Simulation summary

Q: What does AM05 give for Na2Li2ZrS4 [C2/m] (remark: doubtful: it includes the strain energy of another functional's geometry)?
A: The ΔE_f is -1.4 eV atom⁻¹.

Task: estimate the DFT-r2SCAN result for β-copper(II) orthovanadate (remark: not the ground state).
Answer: ΔE_f -1.7 eV atom⁻¹

Task: estimate the DFT-HSE06 result for HfRuFeGa [F-43m] (remark: doubtful: it includes the strain energy of another functional's geometry).
Answer: ΔE_f -0.3 eV atom⁻¹

Task: estimate the DFT-PBEsol result for La2Y3PdPt [P-1].
Answer: ΔE_f -0.6 eV atom⁻¹

Task: estimate the DFT-r2SCAN result for a sheet of MoTlOI4 [C2] (layer number N = 1) (remark: not the ground state; doubtful: it includes the strain energy of another functional's geometry).
Answer: ΔE_f -0.9 eV atom⁻¹

Task: estimate the SevenNet-l3i5 (machine-learned potential) result for CdZn3O4 [I-42m].
Answer: ΔE_f -1.3 eV atom⁻¹

Task: estimate the optB88-vdW result for In2Ag4BiSb [Amm2] (remark: doubtful: it includes the strain energy of another functional's geometry).
Answer: ΔE_f 0.1 eV atom⁻¹

Task: estimate the DFT (LDA) result for BaPdAg2 [R-3m].
Answer: ΔE_f -0.2 eV atom⁻¹